Simulation summary

When INT3 of Al-P bond cleavage in the AlCl2(H2O)-PH2 cluster model of AlP by H3PO4 in aqueous solution (3 further explicit waters, etchant at 1 mol/L, a path on which the metal first binds the new group; at this point: with the bond whole and a new group other than water on the metal) is calculated with B3LYP-D4/C-PCM, the Al–P_LG distance (LG: leaving group) is 2.572 Å.